Simulation summary

ωB97M-V//PBE0-D3(BJ) run on gas-phase reaction Al2I6 → 2 AlI3 (remark: not checked against measurements) finished: dissociation enthalpy at 298 K = 105.2 kJ/mol